formula & space group & system & method & remark & result \\
\hline
PbGeO$_4$ & I4$_1$md & - & DFT-r2SCAN & - & average electron effective mass 0.13 m0 \\
CaGa2S2Te2 & C2 & - & HISS & without LO-TO splitting & maximum zone-center phonon frequency (no LO-TO splitting) 371 cm⁻¹ \\
Ga$_2$SeTe$_2$ & Cc & biaxially strained by -0.5% in the (010) plane & DFT-PBEsol & doubtful & relative permittivity ε$_r$ (electronic contribution, averaged over directions) 10.01; direction-averaged n(0) 3.163 \\
Ga4N3As & Pmm2 & - & DFT-r2SCAN & - & V/N 13.7 Å³ per atom \\
carbon disulphide & Cmce & - & SOGGA & - & calculated smallest direct gap 3.262 eV \\
ordered Ba$_{0.5}$Ca$_{0.5}$S & R$\bar{3}$m & +1.6% equibiaxial strain in (0001), other strain components zero & DFT-HSE06 & without LO-TO splitting & maximum zone-center phonon frequency (no LO-TO splitting) 239 cm⁻¹ \\
SnPb$_2$Ba$_3$S$_6$ & C2 & - & DFT-r2SCAN & - & cell length a 7.618 Å; unit cell dimension b 13.29 Å; c 7.569 Å; mass density 5.219 g/cm³; mean NN distance 2.888 Å; lattice parameter β (conventional cell) 109.2 ° \\
TlHBr & Immm & - & DFT-PBEsol & doubtful & average electron effective mass 0.57 m0 \\
ordered Hg$_{0.75}$Zn$_{0.25}$S$_{0.5}$Te$_{0.5}$ & Amm2 & - & OFR2 & - & V/N 28.3 Å³ per atom \\
InAuNiSn & P3m1 & +1.5% biaxial strain in the (11-20) plane & r²SCAN+rVV10 & - & V/N 19.5 Å³ per atom \\
AlNb$_2$W & P4/mmm & - & DFT-PBEsol & - & E$_{form}$ -0.11 eV per atom \\
PbHgCu$_2$Se$_4$ & I$\bar{4}$2m & - & DFT (LDA) & - & V/N 24.2 Å³ per atom \\
Al$_3$CuAs$_2$Te$_2$ & P$\bar{4}$m2 & - & DFT-PBEsol & without LO-TO splitting & maximum zone-center phonon frequency (no LO-TO splitting) 370 cm⁻¹ \\
ordered Ge$_{0.25}$Sn$_{0.625}$Si$_{0.125}$ & Cmm2 & biaxially strained by +3% in the (001) plane & SevenNet-0 (machine-learned potential) & - & V/N 33.3 Å³ per atom \\
PoAlGaTe4 & I-4 & - & SCAN+rVV10 & - & V/N 32.1 Å³ per atom \\
ZrPbSc$_2$O$_6$ & R3 & - & DFT-r2SCAN & without LO-TO splitting & maximum zone-center phonon frequency (no LO-TO splitting) 668 cm⁻¹ \\
CoTi$_2$H$_2$ & I4/mmm & - & PET-OMat-S (machine-learned potential) & - & E$_{form}$ -0.42 eV per atom \\
Pd3In & Pm-3m & +1% uniaxial strain along [001] & DFT-HSE06 & - & V/N 16.1 Å³ per atom \\
ordered GaAs$_{0.5}$Sb$_{0.5}$ & P3m1 & uniaxial strain ε = -1.2% along [11$\bar{2}$0] & MACE-MPA-0 (machine-learned potential) & - & energy relative to the unstrained structure 0.830 meV per atom; uniaxial stress (tension positive) -0.830 GPa \\
Bi$_2$Sr$_2$O$_7$ & Imma & +1% equibiaxial strain in (010), other strain components zero & DFT-r2SCAN & without LO-TO splitting & maximum zone-center phonon frequency (no LO-TO splitting) 660 cm⁻¹ \\
MgCd$_2$Se$_2$Te & Immm & fixed Pb$_2$MgSe$_2$Te cell & DFT-r2SCAN & without LO-TO splitting & maximum zone-center phonon frequency (no LO-TO splitting) 121 cm⁻¹ \\
ReWS$_3$Te & P3m1 & sheared by +2.25% between the [0001] and [1$\bar{1}$00] axes & r²SCAN+D3(BJ) & - & mean NN distance 2.451 Å; shortest center-to-vertex distance in the S coordination polyhedron 2.345 Å; first-shell S bond distance (max.) 2.413 Å \\
ordered Zn$_{0.5}$Cd$_{0.5}$S$_{0.5}$Se$_{0.5}$ & Cm & at 1 GPa & DFT-r2SCAN & - & static k value 9.1 \\
AuCrZr$_2$ & Fm$\bar{3}$m & - & DFT-r2SCAN & doubtful: a missing or small moment may come from starting with too little spin, or none & near-Fermi-level density of states (DOS, window half-width ≈ 0.2 eV) 0.932 states/eV per atom; average band velocity magnitude at E$_F$ 3.247 10⁵ m/s \\